DFT results

Calculations on NbGaTe₄ in P2/m with PBE+D3(BJ) yield a volume of 26.8 Å³/atom.
With PBE+D3(BJ), we obtain for ZnGeS₃ in R3m a volume of 18.8 Å³/atom.
Calculations on CrLaKO₃ in C2 (+1.6% biaxial strain in the (001) plane) with HSE06 yield a magnetic moment of 0.00 μB/atom.
With PBEsol+D3(BJ), we obtain for ordered CdSe₀.₇₅Te₀.₂₅ in Pmm2 a theoretical smallest direct gap of 0.300 eV.
With PBE, we obtain for GeZnSSe in Pmm2 a density of 4.872 g/cm³, a mean distance to the nearest neighbour of 2.481 Å, a lattice constant a of 3.910 Å, a lattice constant b of 5.200 Å, a lattice constant c of 4.175 Å and a mean distance from the Ge site to its 6 nearest neighbours of 2.783 Å.
With PBE, we obtain for ScAlO3 perovskite in Pnma (+2.4% biaxial strain in the (001) plane) a lowest optical phonon at the zone centre (negative if imaginary) of 139.1 cm⁻¹, a mean electronic relative permittivity of 4.472 and a long-wavelength refractive index (mean over directions) of 2.115.
With MACE-MPA-0+D3(BJ) (machine-learned potential), we obtain for 4H-SnS2 in P63mc an energy relative to the I-42d structure of -125.2 meV/atom.
With PBEsol, we obtain for V₂Nd₂O₇ in Fd3̄m (+3% biaxial strain in the (001) plane, other dimensions held) a density of states within about 0.4 eV of the Fermi level of 1.307 states/eV per atom, a spin polarisation near the Fermi level of 99.22 %, a largest spin moment on one atom of 2.880 μB and a mean in-plane stress, positive in tension of 11.73 GPa.
With rSCAN, we obtain for WO3 in P4/nmm a theoretical smallest direct gap of 0.890 eV. In the lab, WO3 (P21/c) shows a smallest direct gap of 3.5 eV (direct optical gap, photoelectrochemical).
Calculations on MoW₂Ge₃Si₃ in I4mm (-1% biaxial strain in the (001) plane) with PBEsol yield a volume of 13.9 Å³/atom.
With r2SCAN+SOC, we obtain for WCrGe2Si2 in Amm2 (+3% biaxial strain in the (001) plane, other dimensions held) an energy relative to the unstrained cell of 33.19 meV/atom and a mean in-plane stress, positive in tension of 12.16 GPa.
Calculations on ordered AlP₀.₂₅As₀.₇₅ in Pmm2 with PBEsol yield an electron effective mass of 0.30 m_e.
Calculations on In₃Sc₂YN₆ in C2/m with PBEsol yield a lattice constant a of 10.37 Å, a lattice constant b of 4.633 Å, a lattice constant c of 6.549 Å, a density of 6.770 g/cm³, a mean distance to the nearest neighbour of 2.258 Å and a β of the conventional cell of 108.8 °.
Calculations on CuTh₂ in I4/mcm with PBEsol yield a lowest optical phonon at the zone centre (negative if imaginary) of 35.71 cm⁻¹.
With PET-MAD-S 1.6 (machine-learned potential), we obtain for ordered PtGe₀.₅Si₀.₅ in Pmc2₁ (-1.2% uniaxial strain along [001]) a volume of 15.8 Å³/atom.
With MACE-MPA-0 (machine-learned potential), we obtain for TiZr₂N in P6₃/mmc a shear modulus (Hill average) of 33.87 GPa, a Young's modulus (Hill average) of 91.96 GPa, an elastic constant C11 of 206.7 GPa, an elastic constant C12 of 80.08 GPa, an elastic constant C13 of 53.61 GPa and an elastic constant C33 of 185.0 GPa.
With SevenNet-0 (machine-learned potential), we obtain for ZrNbMn in Imma (remark: doubtful: it relaxed to a cell whose proportions differ from the given one's by over 8%) a shear modulus (Hill average) of 26.52 GPa and a Young's modulus (Hill average) of 75.49 GPa.
Calculations on TaWCo6 in P-6m2 (-3% uniaxial strain along [0001]) with PBEsol yield a lattice constant a of 5.110 Å, a lattice constant c of 3.944 Å, a density of 13.38 g/cm³, a mean distance to the nearest neighbour of 2.438 Å, a shortest distance from W to its first shell of neighbours of 2.494 Å and a longest distance from W to its first shell of neighbours of 2.556 Å.
Calculations on ZnCdMg₂O₄ in Pm with PBEsol yield a bulk modulus of 120 GPa.
With rev-vdW-DF2, we obtain for ordered MoSe₀.₅Te₁.₅ in P3m1 (-1.6% uniaxial strain along [0001]) an energy relative to the unstrained cell of 1.121 meV/atom and a uniaxial stress, positive in tension of -0.873 GPa.
Calculations on Ta₂V₂Zn₂O₉ in P3̄c1 with r2SCAN yield a magnetic moment of 0.00 μB/atom.
With PW91, we obtain for NiTiGe₂Si₂ in C2 a density of states within about 0.2 eV of the Fermi level of 0.528 states/eV per atom.
Calculations on Sn₂Ge₅S₇ in C2/m with PET-OMAD-S (machine-learned potential) (remark: without LO-TO splitting) yield a highest zone-center phonon of 237 cm-1.
With PBEsol+D3, we obtain for ordered Mg₀.₅Cd₀.₅Cl₂ in P2/m a lowest optical phonon at the zone centre (negative if imaginary) of 65.57 cm⁻¹.